DFT results

ZnBa, (110)-oriented film, about 11 Å thick, with Zr for the outermost Ba; r2SCAN; work function Φ: 3.74 eV
HfTiMoNi, (110) film, about 9 Å thick, with Co for the outermost Ni; PBEsol; work function Φ: 4.45 eV
ZrPd2Al5, (100) film, about 10 Å thick (on the ordered crystal's own axes), with In for the outermost Al; HSE06; work function Φ: 4.23 eV
BiCuSr (No. 187), (112̄0) surface plane, 9.1 Å film; PBEsol; work function Φ: 3.37 eV
Ta6WC7 (C2/m), (001) surface, 13.9 Å film; r2SCAN+SOC; work function Φ: 3.90 eV
Po (Pm-3m), (111) surface, 11.4 Å film; HSE06 (remark: doubtful); work function Φ: 5.34 eV
Bi₂AsSe (No. 166), (101̄0) surface plane, 10.6 Å film; r2SCAN+D3(BJ)+SOC; work function Φ: 4.25 eV
MnRh5In4 (P4/mmm), (110) surface, 8.9 Å film; PBEsol; work function Φ: 4.71 eV
Sn₃TeSe₈, Bi_Se center (next to 3 Sn) in a sheet, 1 in 24; rVV10 (remark: doubtful); work function Φ: 5.75 eV
Fe₄ZrSi₂ (No. 136), (100) surface plane, 3.4 Å film; PBEsol; work function Φ: 4.48 eV
AlPtLu (No. 62), (100) surface plane, 10.0 Å film; HSE06; work function Φ: 2.95 eV
Al₃CuCo (No. 160), (112̄0) surface plane, 8.2 Å film; r2SCAN (remark: doubtful); work function Φ: 4.09 eV
Sn₂V (No. 140), (101) surface plane, 10.3 Å film; BEEF-vdW; work function Φ: 4.46 eV
AuAsTe (C2/m), (001) surface, 13.1 Å film; PBEsol; work function Φ: 4.54 eV
Au2Zn3 (Fdd2), (100) surface, 9.2 Å film; SG4; work function Φ: 4.60 eV
MoTi₄ (No. 87), (100) surface plane, 7.2 Å film; r2SCAN; work function Φ: 3.74 eV
Sc₅SiSe₄, (100)-oriented film, about 9 Å thick ({310} on the underlying cubic axes), with S for the outermost Se; PBEsol; work function Φ: 3.10 eV
Pd₂Pt₇ (No. 162), (0001) surface plane, 13.5 Å film; LDA; work function Φ: 6.09 eV
Pt₃Ge₂Si₂ (No. 12), (001) surface plane, 14.9 Å film; PBEsol; work function Φ: 4.63 eV
Si₂C (No. 141), (110) surface plane, 8.0 Å film; HSE06; work function Φ: 5.14 eV
CoZrGe (No. 62), (010) surface plane, 7.8 Å film; PBEsol; work function Φ: 4.31 eV
HfPd2Cu (I4/mmm), (100) surface, 5.9 Å film; PBEsol; work function Φ: 4.35 eV
CuRh₅ (No. 12), (100) surface plane, 11.9 Å film; PBEsol; work function Φ: 4.57 eV
Co₂YBGe (No. 107), (100) surface plane, 3.7 Å film; vdW-DF3-opt1; work function Φ: 4.10 eV